Calculated properties

CuMgInTe3 (Cm) by r²SCAN+rVV10 => density 5.22 g/cm³, energy above competing phases 27 meV/atom, cohesive energy 3.22 eV/atom
Ta36InSi17C18 (Cm) by r2SCAN => density 12.17 g/cm³, energy above competing phases 142 meV/atom, cohesive energy 7.51 eV/atom, states at Fermi level 0.31 per eV per atom
NaScSnO4 (Pmc21) by r2SCAN => density 4.99 g/cm³, energy above competing phases 6 meV/atom, cohesive energy 5.41 eV/atom
Y26Ni4Co9PdSi13I25 (R3) by r2SCAN => density 5.13 g/cm³, energy above competing phases 22 meV/atom, cohesive energy 4.54 eV/atom, states at Fermi level 0.33 per eV per atom
Li47TcO24 (Pm) by r2SCAN => density 2.36 g/cm³, energy above competing phases 157 meV/atom, cohesive energy 3.87 eV/atom
Ca3AuN (Pm-3m) by r²SCAN+rVV10 => density 5.02 g/cm³, energy above competing phases 31 meV/atom, cohesive energy 3.90 eV/atom, states at Fermi level 0.48 per eV per atom
Ba3Ni6V2O8(AsO4)4 (P1) by r²SCAN+U => density 5.14 g/cm³, energy above competing phases 0 meV/atom
Y7ZnS5 (Cmcm) by r2SCAN => density 4.77 g/cm³, energy above competing phases 3 meV/atom, cohesive energy 5.30 eV/atom, states at Fermi level 0.54 per eV per atom
LiWSbO6 (P-421m) by r2SCAN => density 6.78 g/cm³, energy above competing phases 11 meV/atom, cohesive energy 5.29 eV/atom
CoIr2Pd (R3m) by r2SCAN => density 16.68 g/cm³, energy above competing phases 91 meV/atom, cohesive energy 5.69 eV/atom, states at Fermi level 1.06 per eV per atom
Ti3Ir2Au2C2 (P-3m1) by r2SCAN => density 12.99 g/cm³, cohesive energy 6.16 eV/atom, states at Fermi level 0.293 per eV per atom
HoHfPt6 (P4/mmm) by r2SCAN => density 19.07 g/cm³, energy above competing phases -4 meV/atom, states at Fermi level 0.39 per eV per atom
Mn5Rh4Au4Sn (Pmmn) by r2SCAN => density 12.12 g/cm³, energy above competing phases 35 meV/atom, cohesive energy 4.31 eV/atom, states at Fermi level 0.27 per eV per atom
Sr4LaAsSe4 (I4/mmm) by r²SCAN+rVV10 => density 4.85 g/cm³, energy above competing phases 19 meV/atom, cohesive energy 4.85 eV/atom
α-NaFeO2-type SrHfN2 (R-3m) by r2SCAN => density 8.56 g/cm³, energy above competing phases 17 meV/atom, cohesive energy 6.03 eV/atom
Ca2Ga2O5 (Ima2) by r2SCAN => density 4.58 g/cm³, cohesive energy 5.30 eV/atom
Ni8N (Pmma) by r2SCAN => density 8.69 g/cm³, energy above competing phases 70 meV/atom, cohesive energy 4.60 eV/atom, states at Fermi level 1.09 per eV per atom
BaSi2Se5 (I-42d) by r2SCAN => density 4.17 g/cm³, energy above competing phases -1 meV/atom, cohesive energy 4.05 eV/atom
ScZrPd2 (Fm-3m) by r2SCAN => density 7.93 g/cm³, energy above competing phases 56 meV/atom, cohesive energy 5.22 eV/atom, states at Fermi level 0.81 per eV per atom
CeTh6HfO16 (C2), treated as non-magnetic by r2SCAN => density 9.67 g/cm³, cohesive energy 7.85 eV/atom
Sc5Te4Se4 (C2/m) by r²SCAN+rVV10 => density 4.94 g/cm³, cohesive energy 4.79 eV/atom, states at Fermi level 0.108 per eV per atom
BiNb5O15 (P-1) by r2SCAN => density 5.07 g/cm³, energy above competing phases 84 meV/atom, cohesive energy 6.17 eV/atom
KMo2O5 (C2/m) by r2SCAN => density 5.07 g/cm³, energy above competing phases 138 meV/atom, cohesive energy 5.34 eV/atom, states at Fermi level 0.22 per eV per atom
Mg2BeGa4Al2Te12 (C2) by r2SCAN => density 4.83 g/cm³, energy above competing phases 7 meV/atom, cohesive energy 3.10 eV/atom
K2Ca5S2 (P-3m1) by r²SCAN+rVV10 => density 1.67 g/cm³, energy above competing phases 96 meV/atom, cohesive energy 3.13 eV/atom, states at Fermi level 0.49 per eV per atom
K3Ir2H9 (R-3c) by r2SCAN => density 4.13 g/cm³, energy above competing phases 33 meV/atom, cohesive energy 3.07 eV/atom
Rb2LiTaO4 (C2221) by r2SCAN => density 4.81 g/cm³, energy above competing phases 30 meV/atom, cohesive energy 5.28 eV/atom
NaLiMg2Zn4Ga2O10 (P21) by r2SCAN => density 4.49 g/cm³, energy above competing phases 35 meV/atom, cohesive energy 4.35 eV/atom
rhodium oxyhydroxide (RhO(OH)) (P63mc), treated as non-magnetic by r²SCAN+rVV10 => density 6.14 g/cm³, cohesive energy 4.46 eV/atom
Mn4O4(HF)2(H5O2)(OH)4F5 (P-1) by r²SCAN+rVV10 => density 3.07 g/cm³, energy above competing phases 60 meV/atom, cohesive energy 4.02 eV/atom
K4SnS4 (P-43n) by r²SCAN+rVV10 => density 2.46 g/cm³, energy above competing phases -41 meV/atom, cohesive energy 3.41 eV/atom
magnesium selenide (MgSe) (P63/mmc) by r2SCAN => density 4.20 g/cm³, energy above competing phases 16 meV/atom, cohesive energy 3.58 eV/atom; vs measured: MgSe (phase not stated): cohesive energy 662 kJ/mol, or 3.43 eV per atom (heats of formation); MgSe (rock salt, Fm-3m): density 4.21 g/cm³